DFT results

With r2SCAN meta-GGA, we obtain for Zn at an interstitial site in orthorhombic ordered Hf0.5Zr0.5O2 (Cmmm) a shortest Zn–O bond length, q = +1 of 1.92 Å.
Calculations on Zn on Zr's site in Pb2ZrTiO6 (R3m) with HSE06 hybrid DFT (remark: this charge state isn't settled) yield a shortest Zn–O bond length, q = 0 of 2.00 Å, a distance of the Zn atom from the lattice site, charge 0 of 0.20 Å, a shortest Zn–O bond length, q = -2 of 1.99 Å and a distance of the Zn atom from the lattice site, charge -2 of 0.17 Å.
Calculations on Zn at an interstitial site in cubic SrTiO3 (Pm-3m) with HSE06 hybrid DFT yield a shortest Zn–O bond length, q = +2 of 1.94 Å.
Calculations on Zr-site Zn in t-ZrO2 with DD-RSH-CAM (remark: this charge state isn't settled) yield a shortest Zn–O bond length, q = -2 of 2.04 Å and a distance of the Zn atom from the lattice site, charge -2 of 0.00 Å.
Calculations on Zn at an interstitial site in hexagonal GeO2 with DD-RSH-CAM yield a shortest Zn–O bond length, q = +2 of 1.98 Å and a shortest Zn–O bond length, q = 0 of 1.81 Å.
Calculations on Zn at an interstitial site in C-type Y2O3 with r2SCAN meta-GGA yield a shortest Zn–O bond length, q = 0 of 2.16 Å and a shortest Zn–O bond length, q = -1 of 1.99 Å.
Calculations on Hf-site Zn in hafnon (HfSiO4) with r2SCAN meta-GGA yield a shortest Zn–O bond length, q = 0 of 2.00 Å, a distance of the Zn atom from the lattice site, charge 0 of 0.33 Å, a shortest Zn–O bond length, q = -1 of 2.06 Å, a distance of the Zn atom from the lattice site, charge -1 of 0.16 Å, a shortest Zn–O bond length, q = -2 of 2.12 Å and a distance of the Zn atom from the lattice site, charge -2 of 0.00 Å.
Calculations on Si-site Zn in sinoite (Si2ON2) with HSE06 hybrid DFT yield a shortest Zn–O bond length, q = -1 of 1.85 Å, a distance of the Zn atom from the lattice site, charge -1 of 0.19 Å, a shortest Zn–O bond length, q = -2 of 1.88 Å and a distance of the Zn atom from the lattice site, charge -2 of 0.10 Å.
With HSE06 hybrid DFT, we obtain for Zn on La's site in hexagonal La2O3 (P-3m1) (remark: this charge state isn't settled) a shortest Zn–O bond length, q = +3 of 1.96 Å, a distance of the Zn atom from the lattice site, charge +3 of 0.51 Å, a shortest Zn–O bond length, q = +2 of 1.96 Å and a distance of the Zn atom from the lattice site, charge +2 of 0.53 Å.
Calculations on Zn on Ga's site in beta-Ga2O3 (C2/m) (on the 4i site with 4 O neighbours at a mean 1.85 Å) with HSE06 hybrid DFT yield a shortest Zn–O bond length, q = +1 of 1.86 Å, a distance of the Zn atom from the lattice site, charge +1 of 0.18 Å, a shortest Zn–O bond length, q = 0 of 1.89 Å, a distance of the Zn atom from the lattice site, charge 0 of 0.11 Å, a shortest Zn–O bond length, q = -1 of 1.92 Å and a distance of the Zn atom from the lattice site, charge -1 of 0.01 Å.